Computed values

| crystal | symmetry | theory | remark | mixing enthalpy with respect to Pa-3 AlAs and Pa-3 AlSb [meV per atom] |
|---|---|---|---|---|
| ordered AlSb0.625As0.375 | #146 | HSE03 | doubtful: it includes the strain energy of another functional's geometry | 29.21 |